Computed values

Compound & Space group & System & Method & Result \\
\hline
Y6ScGaN8 & R-3m & - & DFT-r2SCAN & calculated widest DOS gap near the Fermi level E$_{F}$ 0.706 eV; calculated E$_{gap}$ (HOMO-LUMO) 0.706 eV \\
ordered Cs$_{0.2}$Rb$_{0.8}$Br (010) surface & No. 71 & film 10.4 angstroms in thickness & DFT-r2SCAN & surface energy γ 0.11 J/m^2 \\